($\bar{1}$11)-oriented monoclinic ZrO$_2$ after surface hydroxylation (4.5 × 10¹⁴ OH/cm² in bridging sites), F atom (in ClF; bonded to Cl) of reacted ClF3 (split into ClF (on O) and 2 × F (on Zr)), coverage 0.75 per nm² | HSE06 ΔSCF on r2SCAN+rVV10 geometries (remark: not checked against measurements; other products may be lower) | chemical shift ΔE$_b$ of the F 1s photoelectron line against its mean position for the different Cl-bonded F atoms in ClF$_3$ vapour: -5.17 eV